Task: estimate the PBEsol, from the optical spectrum result for Na1 Sc4 Se5 in R3m (wavelength: 633, thickness: 200).
Answer: Drude plasma frequency 2.98 eV

Task: estimate the r2SCAN+rVV10 result for defect chalcopyrite HgAl2Se4 in I-4.
Answer: mass per unit volume 5.30 g/cc, E_hull (compound itself excluded from the hull) -29 meV atom⁻¹ and cohesive energy (E_coh) 3.53 eV atom⁻¹
As measured, HgAl2Se4 (spinel, Fd-3m) has a density of 6.06 g/cm³ (metastable high-pressure phase, X-ray density).

Task: estimate the r²SCAN result for H2 Na2 O1 in R3m.
Answer: maximum thickness-mode coupling k_t² for longitudinal bulk acoustic waves 23.1 % and maximum longitudinal piezoelectric constant e33 0.63 C/m²

Q: What does r2SCAN+rVV10 give for As5 Nd4 Te3 in Pm (remark: 4f levels left out)?
A: The calculated energy band gap is 0.00 eV.

Task: estimate the r2SCAN+rVV10 result for Li2PtSe2 in Cmc21.
Answer: atomic volume 18.7 Å3/atom

Q: What does r²SCAN give for Al1 K1 Te2 in I-42d?
A: The enthalpy of formation is -0.93 eV atom⁻¹.

Task: estimate the r2SCAN+rVV10 result for Ag1 Se2 Sm1 in P3m1 (remark: 4f moments left out).
Answer: magnetization M 0.00 Bohr magnetons per atom

Q: What does r²SCAN give for Cd2 O4 Si1 in Fddd?
A: The mass per unit volume is 6.01 g/cc, the E_hull (compound itself excluded from the hull) is -13 meV atom⁻¹ and the cohesive energy (E_coh) is 4.67 eV atom⁻¹.

Q: What does r²SCAN give for Ba1 Cu6 P2 in P4/mmm?
A: The electrical resistivity due to phonon scattering at room temperature in the direction of highest conductivity, calculated with r²SCAN is 16.21 μΩ-cm.

Task: estimate the r2SCAN+rVV10 result for Na3 P1 S1 Se3 in R3m.
Answer: magnetization M 0.00 Bohr magnetons per atom

Task: estimate the r²SCAN result for As1 Mg6 N2 Sb1 in Fm-3m.
Answer: εs 30.1

Q: What does GGA-PBEsol give for Be4 Re1 Si1 in F-43m?
A: The 300 K nanowire resistivity for a square cross section 8 nm on a side is 36.6 μΩ-cm.

Q: What does HSE give for Lu1 O6 Pb2 Sb1 in P21/c?
A: The calculated energy band gap is 3.74 eV.

Q: What does r2SCAN+rVV10 give for Cl6 Ge1 Pb2 in P21/c?
A: The atomic volume is 25.8 Å3/atom.

Task: estimate the r²SCAN result for In8 La2 Rh1 in P4/mmm.
Answer: maximum phonon frequency ω_max at the Gamma point (no NAC) 174 cm^-1, lowest optical phonon frequency 50 cm^-1 and La vibrational wavenumber (in phase with its own images) 119 cm^-1

Q: What does r²SCAN give for Au4Hg2Tl in R-3m?
A: The mass per unit volume is 14.81 g/cc, the E_hull (compound itself excluded from the hull) is 38 meV atom⁻¹, the cohesive energy (E_coh) is 2.38 eV atom⁻¹ and the electronic density of states at the Fermi level N(EF) is 0.35 per eV per atom.

Task: estimate the r²SCAN result for Y3AsS2 in I4/mmm.
Answer: enthalpy of formation -2.14 eV atom⁻¹

Q: What does a symmetry test for piezoelectricity give for F6 K2 Sn1 in P42/mnm?
A: The max. harvester FoM e31,f²/ε is 0.0 GPa, the hydrostatic piezoelectric coefficient dh is 0.0 pC/N, the largest shear component of the piezoelectric tensor dij is 0.0 pC/N and the k²_max (thickness-shear mode) is 0.0 %.

Task: estimate the r2SCAN+rVV10 result for CrSeBr in Amm2 (remark: the magnetic order is undecided).
Answer: maximum magnetic moment on an individual atom 2.94 μ_B, net magnetization 0.00 T and energy gain of the FM state over the most stable alternative spin configuration -1 meV per magnetic atom

Task: estimate the r²SCAN result for Li1 P1 Zn1 in P-4m2.
Answer: magnetization M 0.00 Bohr magnetons per atom

Q: What does r2SCAN, of the electrons alone, at long wavelengths give for Ca(SCN)2 in P42/nmc?
A: The Δn is 0.453 and the optical index n is 1.838.

Q: What does r²SCAN give for In1 O1 Sc3 in Pm-3m?
A: The enthalpy of formation is -1.61 eV atom⁻¹.

Task: estimate the r2SCAN with independent particles and HSE06's gap result for Br1 S1 Sc1 in Pmmn.
Answer: ion-clamped dielectric constant within the independent-particle approximation (IPA) 4.90, Vd 11.7, variation of the optical absorption onset with polarisation 0.40 eV, maximum theoretical power conversion efficiency (PCE) of a solar absorber layer 500 nm thick 1.8 % and abs. coeff. (589 nm) 0.00 per μm

Task: estimate the r2SCAN+rVV10 result for Cl12 Cs4 Ge3 Zn1 in R3m.
Answer: εs 11.5